PBEsol predicts that LiFeF6 (P312) (on the lattice of LiRuF6) has a minimum optical phonon frequency ω_min at the Γ point (imaginary modes negative) of 92.20 cm^-1.